NbRu3Ge2 [P4/mmm], (101) surface, 5.7 Å film
functional: optB88-vdW
DOS within ~0.2 eV of EF: 0.764 states/eV per atom

NiRu3 [P-6m2, hexagonal]
functional: optB86b-vdW
DOS within ~0.2 eV of EF: 0.973 states/eV per atom
average vF: 4.029 10⁵ m/s

Br6CdV2, 2D sheet
functional: DFT-PBEsol
ionization energy: 4.53 eV

Fe6GaGe [P-6m2, hexagonal], neutral N interstitial (N_i), 24-atom cell
functional: MS2
DOS within ~0.4 eV of EF: 0.601 states/eV per atom
spin polarisation of the electronic states near the Fermi level: -13.81 %
total spin magnetic moment of the cell: 39.63 μ_B
largest atomic spin magnetic moment: 2.429 μ_B